When W on Hf's site in monoclinic HfO2 (P21/c) (net spin 2 μB at charge -2 and 1 μB at charge -3, in a metastable form at charge -3) is calculated with HSE06 (remark: one charge is never the lowest (negative U); the same atoms are lower as another defect; one charge would lose its carrier to a band; from an extrapolated curve; such barriers missed their lab check, and real ones can be far lower), the nonradiative electron capture barrier in the Marcus approximation, charge state -2 before capture is 0.25 eV.
We ran r²SCAN on an H atom (of a hydroxyl; nearest O at 0.977 and 2.25 Å; its O has Zn at 2.05 Å (which has 4 O), In at 2.11 Å (4 O)) at an O vacancy holding two H (charge +2; as one H on metal and a hydroxyl; the missing O was bonded to 4 In; nearest metals In at 1.9 Å, In at 2.2 Å, In at 2.3 Å, In at 2.3 Å and Zn at 3.5 Å) in amorphous indium zinc oxide with an atomic In:Zn ratio of 1:1 (remark: such values missed their lab check, which had only other elements; a learned potential made the glass) and found that its ²H quadrupolar coupling constant (C_Q) is 0.264 MHz and its electric field gradient asymmetry parameter is 0.04.
We ran r2SCAN with semicore states on a Ga atom (bonded to 4 O at 1.82 to 1.85 Å) in amorphous InGaZnO4 of low density (4.75 g/cm³) (defect-free, quenched sample 2) (remark: such values missed their lab check; a learned potential made the glass) and found that its NQCC C_Q for Ga-71 is 11.2 MHz.
We ran LAK ΔSCF on r2SCAN geometries on an In atom (neighbours O at 2.12, 2.13, 2.22, 2.27 and 2.44 Å; H at 1.88 Å; nearest metal In at 3.14 Å; 1.88 Å from the defect) at an O vacancy holding one H (charge +1; as H on metal; the missing O was bonded to 4 In; nearest metals In at 2.0 Å, In at 2.4 Å, In at 2.5 Å, In at 2.6 Å and In at 3.2 Å) in amorphous In-Ga oxide (In:Ga = 3:1) (remark: not checked against measurements; a learned potential made the glass; without the cell's charged background, about 0.2 eV higher per unit of positive charge) and found that its In 3d chemical shift in binding energy, referenced to the average of all In sites in the defect-free film is 0.18 eV.
We ran PBE0-D3(BJ)//ωB97X-D3(BJ) on gaseous 1-C4F8 (name: octafluoro-1-butene) and found that its IE_v is 10.74 eV and its adiabatic ionization energy is 10.13 eV.
We ran r2SCAN+rVV10 on one CO2 molecule in methylated silica glass (SiCOH) with three Si atoms for every two methyl groups (simulation cell Si27C18O45H54) (transition state at a single cell's bottleneck: centre to nearest atom of the empty glass 1.95 Å, shortest guest–glass separation O···H 2.27 Å) (remark: the glass is a bond-switching model) and found that its 7th highest harmonic frequency of the guest (host atoms fixed) is 90 cm^-1 and its 8th highest harmonic frequency of the guest (host atoms fixed) is 60 cm^-1.
We ran r²SCAN on a Ga atom (bonded to 4 O at 1.79 to 1.90 Å) (the higher in coupling of 2 such) in amorphous 1:2:1 indium-gallium-zinc oxide (defect-free quenched configuration #1) (remark: such values missed their lab check; a learned potential made the glass; the sign means little, as η is near 1) and found that its NQCC C_Q for Ga-71 is 30.8 MHz and its electric field gradient asymmetry parameter is 0.90.
When Ir(acac)(CO)* → Ir(CO)* + acac* on Ir(111) (acac: acetylacetonate) is calculated with RPBE//rev-vdW-DF2 (remark: this method puts whole depositions too far uphill), the ΔrE for separately adsorbed species is 0.86 eV.
When the gas-phase dissociation Nb(O)Me → NbO + CH3 is calculated with PBE0-D3(BJ)//ωB97X-D3(BJ) (remark: not checked against measurements), the bond dissociation energy D_0 is 2.50 eV.
We ran r²SCAN on nitrogen incorporated interstitially at a Σ = 5 symmetric tilt boundary ((310) boundary plane, [001] rotation axis) in RuAl with the CsCl structure (segregant areal density 1.18 nm^-2) (remark: not checked against measurements) and found that its lowest segregation energy relative to the same kind of site in bulk RuAl (negative if bound) is -0.66 eV.
We ran ωB97M-V//ωB97X-D3(BJ) on the gas-phase dissociation ZnCl(NEtMe)⁻ → ZnCl + NEtMe⁻ (remark: not checked against measurements) and found that its dissociation energy D_0 is 2.81 eV.
We ran harmonic transition-state theory on RPBE//rev-vdW-DF2 on the surface step HCOOH* + Br* → HCOO* + HBr* on the (110) face of molybdenum and found that its log10 of the forward rate constant in s⁻¹ at 200 °C, per site at unit coverages is -1.4, its log10 of the forward rate constant in s⁻¹ at 300 °C, per site at unit coverages is 1.1, its log10 of the forward rate constant in s⁻¹ at 400 °C, per site at unit coverages is 2.9 and its log10 of the reverse rate constant in s⁻¹ at 300 °C, per site at unit coverages is 11.8.
When Ta(N(CH3)2)4 adsorbed on N-terminated ε-TaN(10-11) is calculated with rev-vdW-DF2 (remark: this method missed its lab check), the energy of formation from Ta(s), CH4(g), NH3(g) and H2(g) is 3.33 eV.
We ran DD-RSH-CAM on the Mn_In defect in bixbyite In2O3 (Ia-3) (Wyckoff 24d, CN = 6 (O), d_avg = 2.19 Å) (remark: a lower state may be missing; this method missed its lab check on levels) and found that its no-phonon line energy for electron trapping by the defect in charge state +1 is 2.23 eV, its lattice relaxation energy for electron capture by the +1 charge state is 1.47 eV, its average phonon energy ⟨ħω⟩ for electron trapping at a defect of charge +1 is 63 meV, its lower-bound estimate of the Huang–Rhys parameter S for electron trapping in charge state +1 is 23.3 and its classical CC-diagram barrier to nonradiative electron trapping by a defect of charge +1 is 0.10 eV.
We ran r2SCAN+rVV10 on atomic N adsorbed on a free monolayer of MoS2, with one top S in 16 missing (coverage 0.72 per nm²) and found that its adsorbate net charge from Bader analysis is -1.11 e, its adsorbate-induced shift of the vacuum level is 0.04 eV and its modulus of the adsorbate's Hirshfeld-projected spin magnetic moment is 0.29 μB.
When an added O atom (bonded to 1 H at 0.96 Å and 1 Si at 1.64 Å with an angle of 119°; 0.6 Å into the amorphous SiO2 from the interface) at a Si dangling bond (backed by three Si, a model of the Pb1 centre) with added OH (charge 0; 0.5 Å into the amorphous SiO2 from the interface) in a stack of SiO2 on (001) silicon is calculated with HSE06 ΔSCF (remark: atoms' shifts narrowly missed their lab check; one small model of the interface), the ΔEB(O 1s) referenced to the average line position inside the a-SiO2 layer without the defect is -1.14 eV.